With r²SCAN, we obtain for an O atom (bonded to 2 In, 1 Ga and 1 Zn; 3.07 Å from the defect) at an O vacancy (charge 0; the missing O was bonded to 2 In and 2 Zn; nearest metals In at 1.6 Å, In at 1.9 Å, Zn at 2.4 Å, Zn at 3.1 Å and Ga at 3.6 Å) in reduced-density amorphous InGaZnO₄ (ρ = 5.53 g cm⁻³) (remark: not checked against measurements; a learned potential made the glass; with the core hole its sign may differ) an O 1s binding energy shift in the initial-state approximation, relative to the O mean in the pristine film of 0.27 eV and an O 1s binding energy shift in the initial-state approximation, relative to the same atom without the defect of -0.13 eV.